Calculated properties

tetragonal BeZnSe2 (beryllium zinc selenide) in I-42d, (110) slab, 9.7 Å film by PBEsol+D3(BJ) -> electron affinity 3.3 eV
InGaAs2 in Cm, (010) surface, 10.5 Å film by DFT-LDA -> electron affinity 4.4 eV
monoclinic Al3 As2 Ga2 P3(010) surface in Cm, 3.9 Å film by DFT (PBEsol) -> electron affinity 3.8 eV
InScO3 in R3c, (11-20) surface, 10.9 Å film by DFT (PBE) -> electron affinity 4.5 eV